Compound	System	Theory	Remark	Result
SiGe (F-43m) with Be on 6.25% of the Ge sites (1.5×10²¹ cm⁻³)	ordered alloy, periodic array of neutral dopants, at the undoped r2SCAN lattice, no spin-orbit coupling	HSE06 on r2SCAN geometries	this method missed its lab check	calculated band gap change of the undoped host at the same hole concentration in a jellium background 0.004 eV; hole optical mass in the jellium-doped pure host at equal carrier density 0.387 m0; bare plasma energy of the undoped host with the same number of holes in jellium 3.23 eV
MoS2 (2H polytype, P63/mmc) containing 5.8×10²⁰ As atoms per cm³ on 1.56% of its S lattice sites	bulk layered crystal, periodic array of neutral dopants, at the undoped r2SCAN+rVV10 lattice, no spin-orbit coupling	r2SCAN on r2SCAN+rVV10 geometries	the same calculation in HSE06 missed its lab check	calculated band gap change of the undoped host at the same hole concentration in a jellium background 0.007 eV; hole optical mass in the jellium-doped pure host at equal carrier density 0.848 m0; bare plasma energy of the undoped host with the same number of holes in jellium 0.968 eV
arsenic-doped CdTe (F-43m) with a dopant concentration of 4.5×10²⁰ atoms/cm³ (3.12% of the tellurium replaced)	periodic array of neutral dopants, at the undoped r2SCAN+rVV10 lattice, no spin-orbit coupling	LAK on r2SCAN geometries	the same calculation in HSE06 missed its lab check	calculated band gap change of the undoped host at the same hole concentration in a jellium background 0.007 eV; increase in the optical gap ΔEg,opt (undoped host, equal hole density in jellium) 0.257 eV; hole optical mass in the jellium-doped pure host at equal carrier density 0.622 m0; bare plasma energy of the undoped host with the same number of holes in jellium 1.00 eV
carbon-doped InSb (F-43m) with a dopant concentration of 2.3×10²⁰ atoms/cm³ (1.56% of the antimony replaced)	periodic array of neutral dopants, at the undoped r2SCAN+rVV10 lattice, no spin-orbit coupling	TASK on r2SCAN geometries	the same calculation in HSE06 missed its lab check	calculated band gap change of the undoped host at the same hole concentration in a jellium background 0.002 eV; increase in the optical gap ΔEg,opt (undoped host, equal hole density in jellium) 0.272 eV; hole optical mass in the jellium-doped pure host at equal carrier density 0.353 m0; bare plasma energy of the undoped host with the same number of holes in jellium 0.938 eV